Computed values

With RPBE, we obtain for Al3V (space group I4/mmm, No. 139) (D0₂₂, [001] uniaxial-stress tension (transverse and shear stresses zero)) (remark: not checked against measurements; in r2SCAN an instability sets in before the peak) a critical engineering strain εc at peak tensile stress of 25 %.

Calculations on the F_O-Mg_Al complex in alpha-Al2O3 (charge +1, spin 1/2, about C1 symmetry, nucleus: Al with 6 O at 1.82 to 2.08 Å, 2.08 Å from the atom with the most spin) with PBEsol on HSE06 geometries (remark: HSE06, which gave the structure, may spread the hole too far) yield a ²⁷Al CQ of 3.26 MHz and a local spin population from Voronoi analysis of -0.003 electrons.

With HISS, we obtain for interstitial O near the interface of SiO2 on the polar faces of GaN (5.1 Å into the GaN from interface 2, the N face, (000-1), of GaN against SiO2, bonded to 4 Ga at charge +2, bonded to 3 Ga at charge -2) (remark: one site in one model; includes a wider rearrangement of the stack; the defect moves or rebonds away from this site; the same calculation in HSE06 missed its lab check) an effective electron correlation energy, U_eff, of the defect in charge state +1 of 0.11 eV and an effective electron correlation energy, U_eff, of the defect in charge state 0 of 1.89 eV.

Calculations on Mg on Si's site next to P on C's site in 4H-SiC (space group P63mc) (4H polytype, charge -1, on the C site with 4 Si at 1.89 Å and the Si site with 4 C at 1.88 to 1.89 Å, atom: Mg with 4 C at 2.04 to 2.58 Å and 1 P at 2.32 Å, part of the defect) with r2SCAN yield a QTAIM atomic charge of Mg in the ground state of 1.56 e.

With DD-RSH-CAM, we obtain for a substitutional vanadium impurity at the Mo site in 3R-MoS2 (remark: this method missed its lab check) a maximum stable charge state, q_max of 0.00 e and a lowest thermodynamically stable charge state of -1 e.

Calculations on a single antimony adatom on bare TiN(111) ending in Ti with transition-state theory on RPBE with rev-vdW-DF2's prefactor (remark: the same calculation in r2SCAN+rVV10 missed its lab check on barriers; the program warned about an electronic state; the slab's magnetism may be an artefact) yield a hopping rate per path in the easiest direction at 25 °C of 3.3e+10 s⁻¹.

With HSE06+D3(BJ), we obtain for interstitial hydrogen close to the interface of a-Al2O3 on 1L MoS2 (0.4 Å into monolayer MoS2 from interface 1, bonded to 1 O in charge state +1 and to 1 S in charge state -1) (remark: one site in one model) a net spin polarization N↑ − N↓ in charge state -1 of 0.00 μB, a nearest-neighbour distance of the H atom (H–S), q = -1 of 1.383 Å and a net atomic charge on the H atom from IAO population analysis, charge state -1 of 0.05 e.

With RPBE ΔSCF on r²SCAN+rVV10 geometries, we obtain for a surface Ti atom (bonded to 7 Si, and to O of the adsorbate; level with the adsorbate-free surface's top heavy atom; one of 2 alike) beside intact adsorbed Mo(CO)6 on bare C54-TiSi2(001) (coverage 0.64 per nm²) (remark: its lab check passed, but had no case like this; the thin slab distorts; the surface is metastable, as it has a lower form; its calibration, in a metal, may not carry over; at best metastable, as a reacted form is lower) a Ti 2p3/2 core-level binding energy (CLBE, Fermi-level reference, aligned to one measured peak) of 454.01 eV.

With r2SCAN, we obtain for O at a vacancy trap on the Si sublattice of NiSi2 (space group Fm-3m, No. 225) (O coordinated by 1 Si and 2 Ni) a shortest oxygen-silicon distance of 1.63 Å, a shortest oxygen-nickel distance of 2.04 Å and an off-center displacement of O from the vacancy at the nearest ideal Si site of 1.16 Å.

Calculations on a Zn atom (bonded to 4 O; 3.94 Å from the defect) at interstitial H (charge +1; as a hydroxyl; nearest metals Zn at 2.4 Å, Zn at 2.4 Å, Zn at 2.6 Å, Ga at 2.8 Å and Zn at 2.8 Å) in amorphous oxide with a metal composition of In:Ga:Zn = 1:3:6 with r2SCAN (remark: not checked against measurements; a learned potential made the glass; includes a lasting rearrangement of the glass; without the cell's charged background, about 0.2 eV higher per unit of positive charge; with the core hole its sign may differ) yield an initial-state Zn 1s core-level binding energy shift relative to the Zn average in the defect-free film of -0.06 eV and a change in the atom's initial-state Zn 1s binding energy on introducing the defect of 0.09 eV.

With LAK on r²SCAN geometries, we obtain for an O atom (bonded to 2 In and 2 Zn; 3.83 Å from the defect) at an O vacancy (charge +2; the missing O was bonded to 2 In and 2 Zn; nearest metals In at 2.2 Å, Zn at 2.2 Å, In at 2.3 Å, Zn at 2.8 Å and Zn at 3.4 Å) in amorphous oxide of In and Zn in the atomic ratio 1:2 (remark: such values missed their lab check; a learned potential made the glass) a ¹⁷O quadrupolar coupling constant C_Q of 1.53 MHz.

With optB88-vdW on rev-vdW-DF2 geometries, we obtain for an ordered monolayer of the sulfonic acid C10H5F17O3S (R-SO3H → RSO3* + H*, R = 1H,1H,2H,2H-perfluorodecyl, H* on a surface anion) on bare wurtzite ZnO(10-10) (2.98 molecules/nm², 1 per cell) (remark: not checked against measurements) a per-molecule reaction energy ΔEr (from the uncoated surface and gaseous reactant, ΔEr < 0 favorable) of -4.06 eV.

Calculations on a single iridium adatom on silver (111) subjected to 1.5% in-plane biaxial compression with r²SCAN+rVV10 (remark: this method missed its lab check on metal adatoms; functionals disagree on its spin) yield an Ead, free-atom reference (negative for exothermic adsorption) of -3.203 eV.

With rev-vdW-DF2, we obtain for a parallel bilayer of CdI2-type ZnI2 sliding from AbC AbC to AbC BcA stacking (stacking order: bottom → top, anions: uppercase) (remark: not checked against measurements) a lattice constant set equal to that of the freestanding monolayer of 4.040 Å.

With r²SCAN on r²SCAN+rVV10 geometries, we obtain for a surface Si atom (bonded to H and 3 N; 0.3 Å below the adsorbate-free surface's top heavy atom) beside reacted SiH3(NiPr2) (split into C6H14NSi (on N and Si), H (on Si) and 2 × H (on N)) on beta-Si3N4 (0001) (clean surface) (θ = 0.67 nm⁻²) (remark: the surface is metastable, as it has a lower form; other products may be lower) an atoms-in-molecules (AIM) charge on Si in the ground state of 2.98 e and a final-state partial charge on Si from Bader analysis, including the charge of the core hole of 2.74 e.

Calculations on the decomposition of adsorbed Mo(NH2)(PF3)5 to adsorbed Mo(PF3)5 and NH2 over the Mo/N-terminated (001) surface of β-Mo2N with rev-vdW-DF2 (remark: further bonds break past the saddle) yield a r(Mo···N) of the scissile bond in the transition structure of 2.81 Å, a ν_imag of the transition state (magnitude, slab frozen) of 221 cm^-1, a total net Bader charge of the adsorbed species in the TS geometry of -0.99 e and a zero-point energy correction to the forward activation energy of -0.03 eV.